compound & symmetry & case & method & remark & D(E) averaged from about 0.2 eV below to about 0.2 eV above E$_{F}$ [states/eV per atom] \\
\hline
tetragonal Ta-Nb-Ru compound Ta$_{2}$Nb$_{2}$Ru & I4/mmm & (110) slab, d$_{slab}$ = 4.5 Å & DFT-PBEsol & - & 1.271 \\
rhombohedral V-Co compound V$_{7}$Co$_{6}$ & R-3m & (10-11) slab, d$_{slab}$ = 8.0 Å & r2SCAN+rVV10 & - & 1.375 \\
Ti-V-Sn compound Ti$_{2}$VSn & - & (110) surface slab, ≈12-Å-thick layer with the outermost Sn substituted by Ge, indices in the ordered crystal's lattice basis & BEEF-vdW & doubtful: the cells may be in different spin or electronic states, so their differences needn't come from the stated change & 0.918 \\
PdAuAg4 & C2/m & (100) surface, 17.0 Å film & v2-sregTM & - & 0.276 \\